Calculations on tetragonal FeAgNi (space group I4mm, no. 107) (in the unit cell of FeRhNi) with MN15-L yield an electronic density of states near the Fermi level (within about 0.2 eV) of 0.756 states/eV per atom, an average v<sub>F</sub> of 3.784 10⁵ m/s, a spin polarization near E<sub>F</sub> of -65.85 % and a max. atomic spin moment m<sub>s</sub> of 3.083 μ_B. With DD-r2SCANH, we obtain for tetragonal AuIn<sub>4</sub>AlSe<sub>8</sub> (space group P-42m, no. 111) a theoretical minimum direct band gap of 1.419 eV.